Computed values

At the r²SCAN level, the Mg_Si defect in palladium silicide (space group P-62m) (the lowest of the inequivalent sites) shows a Bader charge of Mg of 1.59 e, a magnetic moment of Mg of 0 μB, a relaxation volume of 5.4 Å³, a shortest Mg-Pd distance of 2.55 Å and a shortest Mg-Si distance of 3.28 Å. According to r²SCAN, a Ga atom (bonded to 4 O; 3.94 Å from the defect) at interstitial H (charge +1; as a hydroxyl; nearest metals Ga at 2.3 Å, Ga at 2.4 Å, Ga at 2.6 Å, Ga at 3.3 Å and Ga at 3.3 Å) in amorphous Ga-Zn-O with Ga:Zn = 2:1 (remark: not checked against measurements; a learned potential made the glass; without the cell's charged background, about 0.2 eV higher per unit of positive charge; with the core hole its sign may differ) has an initial-state Ga 1s binding-energy shift (relative to its element's mean in the defect-free film) of 0.11 eV and an initial-state Ga 1s binding-energy shift (relative to the same atom without the defect) of -0.04 eV. At the rev-vdW-DF2 level, COOH(ads) on Rh(111) with an initial EtCp coverage of 1.9 per nm² (1.57 nm² cell) (remark: this method missed its lab check on clean surfaces; the clean surface's cell may differ in width) shows a change in adsorption energy from the clean surface (positive if weaker) of -0.05 eV. According to LDA, Ruddlesden-Popper-type Sr5Ti4O13 with calcium substituting for 1 of the strontium atoms in 2 formula units (stress-free, space group P1, the ideal Ruddlesden-Popper cell's axes a ≤ b, single domain at 0 K and fixed strain) (remark: the same calculation in r2SCAN+rVV10 missed its lab check; functionals disagree over twofold along one direction; the cell is polar, so this may be a frozen ferroelectric's response) has a mean static permittivity of 150, a static permittivity along a of 230, a static permittivity along b of 172 and a static permittivity along c of 46.7. According to r²SCAN, an O atom (bonded to 1 In, 1 Ga and 2 Zn; 3.32 Å from the defect) at an O vacancy holding one H (charge +1; as H on metal; the missing O was bonded to 4 Zn; nearest metals Zn at 1.9 Å, Zn at 1.9 Å, Zn at 1.9 Å, Zn at 2.2 Å and Ga at 3.4 Å) in a-InGaZnO (In:Ga:Zn = 5:1:6) (remark: not checked against measurements; a learned potential made the glass; without the cell's charged background, about 0.2 eV higher per unit of positive charge; with the core hole its sign may differ) has an initial-state O 1s binding-energy shift (relative to its element's mean in the defect-free film) of 0.97 eV and an initial-state O 1s binding-energy shift (relative to the same atom without the defect) of 0.08 eV. According to r²SCAN, an O atom (of a hydroxyl; neighbours Zn at 1.99 Å (which has 4 O), Zn at 2.07 Å (4 O), In at 2.17 Å (5 O); H at 1.022 Å; 1.02 Å from the defect) at interstitial H (charge +1; as a hydroxyl; nearest metals Zn at 2.4 Å, Zn at 2.5 Å, Zn at 2.5 Å, Zn at 2.6 Å and In at 2.7 Å) in amorphous In-Zn-O with In:Zn = 1:5 (remark: not checked against measurements; a learned potential made the glass; without the cell's charged background, about 0.2 eV higher per unit of positive charge; with the core hole its sign may differ) has an initial-state O 1s binding-energy shift (relative to its element's mean in the defect-free film) of 0.78 eV and an initial-state O 1s binding-energy shift (relative to the same atom without the defect) of 0.78 eV. According to LDA, Zn-Ge co-doped h-BN-like AlN (25% Zn, 25% Ge of cation sites), constrained to be planar (stress-free, one quasi-random Al24Zn12Ge12N48 cell) (remark: not checked against measurements) has a lattice constant a of 3.288 Å and a lattice constant c of 4.369 Å. At the r²SCAN level, a Ge dangling bond (backed by two O and one Ge) with P in place of the Ge near the interface of GeO2 on Ge(001) (model 2) (1.2 Å into the amorphous GeO2 from interface 1) (remark: one site in one model; not checked against measurements) shows a passivation reaction energy (negative if exothermic) exchanging atoms with black P and Ge (Fermi level at mid-gap of Ge) of -0.90 eV. At the PBEsol on HSE06 geometries level, a Si dangling bond (backed by one Ge, one O and one Si) with added Cl (charge 0; 0.2 Å into the Si0.5Ge0.5 from the Si0.5Ge0.5/SiO2 interface at the channel's upper face; nearest its centre are Cl at 1.0 Å, Si at 1.0 Å and O at 2.3 Å) in a stack of HfO2/SiO2/strained-Si0.5Ge0.5(001) stack (Si in-plane lattice parameter) (remark: atoms' shifts narrowly missed their lab check; one small model of the interface; the alloy is an ordered stand-in) shows an initial-state Si 2p binding-energy shift caused by the defect (one atom 3.9 Å from the defect's centre, the higher in value of 2 sorts there) of 0.12 eV, an initial-state Ge 2p binding-energy shift caused by the defect (one atom 4.0 Å from the defect's centre) of 0.00 eV, an initial-state Si 2p binding-energy shift caused by the defect (one atom 4.1 Å from the defect's centre) of 0.00 eV, an initial-state Si 2p binding-energy shift caused by the defect (one atom 4.3 Å from the defect's centre) of -0.02 eV, an initial-state Si 2p binding-energy shift caused by the defect (one atom 4.4 Å from the defect's centre) of 0.01 eV and an initial-state Ge 2p binding-energy shift caused by the defect (one atom 4.4 Å from the defect's centre) of 0.01 eV. At the PBEsol level, an isolated Hf adatom on Re(0001) (remark: the same calculation in r2SCAN+rVV10 missed its lab check on barriers) shows a hopping diffusion barrier in the easiest direction of 0.262 eV. At the r²SCAN level, an In atom (with a share of the trapped electrons; neighbours O at 2.15, 2.17, 2.18, 2.22 and 2.38 Å; nearest metal In at 3.16 Å; 1.99 Å from the defect) at an O vacancy holding one H (charge -1; as H on metal; the missing O was bonded to 3 In and 1 Zn; nearest metals In at 2.0 Å, In at 2.0 Å, Zn at 2.3 Å, In at 2.7 Å and Zn at 3.2 Å) in a-InGaZnO (In:Ga:Zn = 4:2:3) (remark: not checked against measurements; a learned potential made the glass; it may ionize in a larger cell; metals trap two of the electrons, and in HSE06 such forms are almost never as stable as charge +1; without the cell's charged background, about 0.2 eV higher per unit of positive charge; with the core hole its sign may differ) shows an initial-state In 1s binding-energy shift (relative to its element's mean in the defect-free film) of -0.26 eV and an initial-state In 1s binding-energy shift (relative to the same atom without the defect) of 0.29 eV. At the DD-RSH-CAM level, the As_S defect in ordered GeSe0.25S0.75 (space group P-1) (an ordered alloy, on the 2i site with 3 Ge neighbours at a mean 2.44 Å) (remark: may be too deep; a charge may not be stable; this method missed its lab check on levels) shows a zero phonon line (electron capture at charge 0) of 1.31 eV, a relaxation energy (electron capture at charge 0) of 0.18 eV, a mean phonon energy (electron capture at charge 0) of 22 meV, a lower bound on the Huang Rhys factor (electron capture at charge 0) of 8.3, a classical barrier to nonradiative capture (electron capture at charge 0) of 1.73 eV and an emission peak if radiative (electron capture at charge 0) of 1.12 eV. At the PBEsol ΔSCF on r2SCAN+rVV10 geometries level, a C atom (bonded to 3 H and C) of intact adsorbed acetic acid on clean Pt(111) (coverage 0.94 per nm²) (remark: the hole is probably overscreened in this small cell; a charge-transfer final state, so the main line may lie higher) shows a core-level C 1s binding energy (from the Fermi level, calibrated to one measured line) of 285.41 eV. According to r²SCAN, an O atom (bonded to 3 In and 1 Ga; 3.30 Å from the defect) at an O vacancy holding two H (charge 0; as two H on metals; the missing O was bonded to 1 In, 2 Ga and 1 Zn; nearest metals Ga at 1.7 Å, Zn at 1.8 Å, In at 2.2 Å, Ga at 3.1 Å and In at 3.7 Å) in a-InGaZnO (In:Ga:Zn = 2:1:1) (remark: not checked against measurements; a learned potential made the glass; with the core hole its sign may differ) has an initial-state O 1s binding-energy shift (relative to its element's mean in the defect-free film) of -0.16 eV and an initial-state O 1s binding-energy shift (relative to the same atom without the defect) of -0.31 eV. At the r²SCAN level, a single H trapped at an O vacancy in amorphous In–Si–O with an In:Si cation ratio of 5:1 (charge 0, with H bonded to In at 1.80 Å, In at 2.27 Å, and 2.66 Å from the nearest O) (remark: a learned potential made the glass) shows a Bader charge of H of -0.42 e. At the HSE06 ΔSCF level, an O atom (bonded to 1 Si at 1.69 Å and 2 Al at 1.87 to 1.88 Å; 2.8 Å from the defect's centre; 0.1 Å into the amorphous SiO2 from the interface) at an O vacancy with added 2 H (charge +2; 1.8 Å into the amorphous Al2O3 from the interface) in a stack of amorphous Al2O3 on amorphous SiO2 (remark: atoms' shifts narrowly missed their lab check; one small model of the interface; includes a wider rearrangement of the stack) shows a core-level O 1s binding-energy shift (relative to the same atom without the defect) of 1.71 eV.